{"compound": "face-centered cubic Au", "system": "substitutional cobalt atom, 1 in 27", "method": "LDA", "energy of substitution [eV]": 1.06}
{"compound": "Si4Ge3C", "space_group": "P-43m", "system": "P substituting for Ge, 1 in 12", "method": "PET-OMat-S (machine-learned potential)", "energy of substitution [eV]": -0.48}
{"compound": "ordered In0.5Sc0.5N", "space_group": "Cm", "system": "substitutional germanium impurity at the nitrogen site (site 2 of 6), 1 in 18", "method": "RPBE", "remark": "doubtful: it includes the strain energy of another functional's geometry", "energy of substitution [eV]": 3.59}
{"compound": "NbTiZrN3", "space_group": "I4mm", "system": "substitutional manganese impurity at the titanium site, 1 in 5", "method": "GGA-PBE", "remark": "doubtful: it includes the strain energy of another functional's geometry", "energy of substitution [eV]": 3.61}